First-principles data

Calculations on Au4Ag (C2/m, monoclinic) with r²SCAN+SOC (remark: doubtful: it includes the strain energy of another functional's geometry) yield an E_form of -0.04 eV atom⁻¹.

With DFT (LDA), we obtain for Ni2AuZn (Pmmn, orthorhombic) (remark: doubtful: it includes the strain energy of another functional's geometry) an E_form of -0.10 eV atom⁻¹.

With DFT-HSE06, we obtain for orthorhombic perovskite YGaO3 an E_form of -2.90 eV atom⁻¹.

With DFT-r2SCAN, we obtain for RbNaHg2Br6 (R-3, rhombohedral) an E_form of -1.19 eV atom⁻¹.

With SevenNet-l3i5 (machine-learned potential), we obtain for HfTi5In6 (Immm, orthorhombic) an E_form of -0.18 eV atom⁻¹.

With DFT-r2SCAN, we obtain for Zn2TaN3 (C2/m) an E_form of -0.49 eV atom⁻¹.

Calculations on MoWPd4 (Pmmn, orthorhombic) with PET-OMat-S (machine-learned potential) yield an E_form of -0.10 eV atom⁻¹.

With rVV10, we obtain for Hf3S3Se2Te (R3, rhombohedral) an E_form of -1.39 eV atom⁻¹.